Calculated properties

[HISS] elemental silicon, nearest-neighbor Al_Si–Ga_Si pair, total spin moment of 1 μB in the -1 charge state and 0 μB in the -2 charge state (remark: the pair isn't bound at some charges; such values missed their lab check): emission FWHM at 0 K for hole capture in charge state -2 = 0.18 eV